Computed values

compound  case  functional  remark  result
surface step CoCl* + H* → Co* + HCl* on a CoSi2(110) surface terminated by both Co and Si  -  optB88-vdW//rev-vdW-DF2  the same calculation in rev-vdW-DF2 missed its lab check  reaction barrier referenced to the separately adsorbed reactants 0.71 eV
gas-phase dissociative ionization e⁻ + SiMe(SH) → Si(SH) + CH3⁺ + 2 e⁻  -  r2SCAN-D4//ωB97X-D3(BJ)  not checked against measurements  0 K thermochemical limit for the reaction 12.97 eV
O vacancy with 2 added H atoms near the amorphous Al2O3/amorphous InGa3Zn2O8 interface  1.2 Å from interface 1 on the amorphous Al2O3 side  DFT-HSE06  one site in one model; a nearby site is lower; a lower state of another sort isn't counted; includes a wider rearrangement of the stack; a lower structure may be missing; not checked against measurements  Eb (positive = bound) vs. 2 isolated interstitial H atoms 4.1 Å into a-Al2O3, EF at the CBM of a-InGa3Zn2O8 0.39 eV
Cl occupying the oxygen site in amorphous 1:2:1 In-Ga-Zn oxide  O site with initial bond lengths O–Ga 1.95 and 1.98 Å, O–Zn 2.03 Å, O–In 2.16 Å, Fermi level at the CBM, chemical potentials from ½Cl2 and ½O2  DFT-r2SCAN  a learned potential made the glass; not checked against measurements; one site in one model  formation energy of the defect in the +1 charge state 1.42 eV
gas-phase reaction SbH2(OtBu) → SbH + tBuOH  -  ωB97M(2)//PBE0-D3(BJ)  not checked against measurements  ΔH_rxn at 298 K 93.6 kJ mol⁻¹
non-crystalline In–Ga–Zn oxide with [In]:[Ga]:[Zn] = 1:3:2  Ga atom (bonded to 4 O; to 5 O without the defect; 2.42 Å from the defect) at an O vacancy holding one H (charge -1; as H on metal; the missing O was bonded to 3 Ga and 1 Zn; nearest metals Ga at 2.0 Å, Ga at 2.2 Å, Ga at 2.4 Å, Zn at 2.4 Å and Ga at 3.0 Å)  HSE06 on r2SCAN geometries  such values missed their lab check; a learned potential made the glass; it may ionize in a larger cell; metals trap two of the electrons, and in HSE06 such forms are almost never as stable as charge +1; includes a lasting rearrangement of the glass  ⁷¹Ga quadrupole coupling C_Q (eQV_zz/h) -21.0 MHz
wurtzite Al0.75Sc0.25N with Ge on 6.25% of the cation sites and compensating vacancies on 2.08% of the cation sites  stress-free, one quasi-random Al32Sc12Ge3N48 cell, lowest unconstrained path found for polarization reversal in 48 formula units  DFT-PBEsol  not checked against measurements  ferroelectric switching barrier 66.9 meV per formula unit
the gas-phase dissociative ionization e⁻ + iPr-amd → CH3CHNC(CH3)NCH(CH3)2⁺ + CH3 + 2 e⁻  parent molecule: the neutral radical of the N,N'-diisopropylacetamidinato ligand  PBE0-D3(BJ)//ωB97X-D3(BJ)  not checked against measurements  0 K thermochemical limit for the reaction 8.95 eV
β-silicon nitride  Hg on the Si site (HgSi), total magnetic moment 2 μB for q = 0 and 1 μB for q = -1  DFT-r2SCAN  such energies were too low in their lab check  vertical emission energy for radiative electron capture at charge state 0 4.05 eV; vertical photoionization energy for hole emission from charge state 0 0.94 eV
free-standing (111) slab of monoclinic (P21/c) Hf0.5Zr0.5O2 with 5 cation layers  alternating Hf/Zr layers, coverage of 3 NH3 per 49 Å² surface cell on each side  r2SCAN+rVV10  not checked against measurements; sensitive to the arrangement of H  mean bond length of oxygen with 4 cation neighbours on the face of lower vacuum level E_vac 2.20 Å; average Bader charge of 4-fold cation-coordinated oxygen at the lower-vacuum-level surface -1.35 e
gaseous LaCl2(NHMe)  name: dichloro(methylamido)lanthanum  CCSD(T)//ωB97X-D3(BJ)  not checked against measurements  IE_v 9.01 eV; first adiabatic ionization energy 8.08 eV; vertical electron affinity (VEA) 0.88 eV; adiabatic EA 0.98 eV; VDE of the anion 1.11 eV
isolated neutral H–Al atom pair  lowest electronic state found, relative to the separated-atom limit  scalar-relativistic PBE0  not checked against measurements  interaction energy at a separation of 0.6 Å 33.15 eV; interaction energy at a separation of 0.7 Å 20.87 eV; interaction energy at a separation of 0.8 Å 12.53 eV; interaction energy at a separation of 0.9 Å 6.906 eV; interaction energy at a separation of 1 Å 3.157 eV; interaction energy at a separation of 1.1 Å 0.691 eV
hydrogenated amorphous silicon (a-Si:H) containing 10% hydrogen (H12Si108 supercell)  reaction Si-H + H2O → Si-OH + H2 of one molecule with one Si-H bond, at one 1.49 Å bond picked as typical, with the attacked Si bonded to H at 1.49, H at 1.49, Si at 2.30 and Si at 2.30 Å, and the leaving H to 1 Si, with the molecule beside it, before it reacts  r2SCAN+rVV10  a learned potential made the glass  net Bader charge of the silicon atom under attack 1.36 e; Bader charge q(H) of the leaving atom -0.65 e; q_Bader(O of the molecule) -1.29 e; QTAIM charge of the transferred H atom 0.62 e
CH3C(CH)N* → CH2C(CH)N* + H* on Mo(111)  -  harmonic transition-state theory on RPBE//rev-vdW-DF2  -  log10 kf(200 °C) in s⁻¹ 2.5; log10 kf(300 °C) in s⁻¹ 4.3; log10 kf(400 °C) in s⁻¹ 5.5; log10 of the reverse rate constant in s⁻¹ at 300 °C, per site at unit coverages 6.1
a single O adatom on bare θ-TaN(0001), ending in Ta  -  rev-vdW-DF2  not checked against measurements  E_ads (vs. isolated atom, negative = bound) -8.638 eV
an isolated pair of neutral Fe and Cs atoms  lowest electronic state found, spin-unrestricted  scalar-relativistic r2SCAN  -  S² expectation value at an internuclear distance of 2.2 Å 3.90; S² expectation value at an internuclear distance of 2.4 Å 3.91; S² expectation value at an internuclear distance of 2.6 Å 3.95
AlH(CH3)2Cl + RhCl2 → AlH(CH3)Cl + Rh(CH3)Cl2 reaction with all species adsorbed on Al/Rh-terminated RhAl(110)  -  optB88-vdW//rev-vdW-DF2  the same calculation in rev-vdW-DF2 missed its lab check; a bond is so stretched that an adsorbate may be little more than its pieces; the barrier may be far too high, as the path may not begin at the reactant's lowest pose  reaction barrier referenced to the separately adsorbed reactants 1.08 eV
an extra Cu atom in amorphous GeS2  Fermi level at mid-gap  DD-PBE0 on r2SCAN geometries  not checked against measurements; a learned potential made the glass; no lower charge was tried; the guest binds to a flaw of the glass in some cells  energetically favored charge state -1 e
the gas-phase reaction NbF4(OiPr) → NbF4 + OiPr  -  r2SCAN-D4//PBE0-D3(BJ)  not checked against measurements  bond-breaking enthalpy at 298 K 392.1 kJ mol⁻¹
gas-phase oxidative addition Ru(tmm)(CO)2 + HI → RuH(tmm)I(CO)2  tmm: trimethylenemethane  ωB97M-V on a saddle from the learned potential OrbMol-v2  not checked against measurements; DFT didn't confirm this saddle  transition-state electronic energy relative to the separated reactants (triplet path) 115.6 kJ/mol
antiparallel bilayer of MoSe2 in AbA BaB stacking  registry given bottom first, anions in caps  r2SCAN+rVV10  not checked against measurements  valence band edge Ev at the zone centre relative to the vacuum above the top surface -5.382 eV; fraction of the VBM state localized on layer 1 from the bottom 50 %; fraction of the VBM state localized on layer 2 from the bottom 50 %; energy of the conduction band bottom at 0.53 of the Γ-to-K line with the top-side vacuum level set to zero -4.020 eV; contribution of layer 1 from the bottom to the conduction band minimum 50 %; contribution of layer 2 from the bottom to the conduction band minimum 50 %
Si(110), with one H on each top Si atom  etch step (*Si)(*SiH)2SiH + H2(g) → (*Si)(*SiH)SiH2 + *SiH2 (H2 breaking the Si-Si chain bond), 1.25 nm² cell  rev-vdW-DF2//r2SCAN+rVV10  not checked against measurements  E_ads of the reactant (negative if bound) -0.04 eV; energy of reaction (infinitely separated reactants to product) 0.86 eV
isolated neutral Ag–Pb atom pair  lowest electronic state found, relative to the separated-atom limit  scalar-relativistic ωB97M-V  not checked against measurements  interaction energy at a separation of 0.4 Å 8494.4 eV; interaction energy at a separation of 0.45 Å 5939.6 eV; interaction energy at a separation of 0.5 Å 4296.3 eV; interaction energy at a separation of 0.6 Å 2412.1 eV; interaction energy at a separation of 0.7 Å 1399.2 eV; interaction energy at a separation of 0.8 Å 832.7 eV
amorphous In-Ga-Zn oxide (In:Ga:Zn = 1:1:2)  Ga atom (bonded to 4 O; 3.41 Å from the defect) at interstitial H (charge -1; as H on metal; nearest metals Ga at 1.6 Å, Ga at 2.4 Å, In at 2.4 Å, Zn at 2.5 Å and Zn at 3.2 Å)  HSE06 on r2SCAN geometries  such values missed their lab check; a learned potential made the glass; usually not the lowest form at this charge; the sign means little, as η is near 1  ⁷¹Ga quadrupole coupling C_Q (eQV_zz/h) -8.6 MHz